First-principles data

rev-vdW-DF2 predicts that the band of the bend of OH bonded to two Al (the highest in wavenumber of 3 such; 5 modes per cell) at the reacting site before the step O-H* + MoCl5 → O-MoCl4* + HCl on hydroxylated alpha-Al2O3 (0001) carrying 15.3 × 10¹⁴ bridging OH/cm² (1.4 nm² supercell) (remark: not checked against measurements) has an infrared band strength per cell for out-of-plane polarisation of 53 km/mol. PBEsol predicts that the band of the rock of CH3 bonded to N (the 3rd highest in wavenumber of 4 such; one mode per cell) at the reacting site after the step O-H* + SiMe2(NMe2)2 → O-SiMe2(NMe2)* + HNMe2 on (101)-oriented alpha-cristobalite SiO2 with 4.9 Q3 Si-OH surface sites per nm² (1.6 nm² supercell) (remark: not checked against measurements; the product may have lower forms; rough, from few k-points) has an in-plane IR intensity per cell (x + y) of 10 km/mol.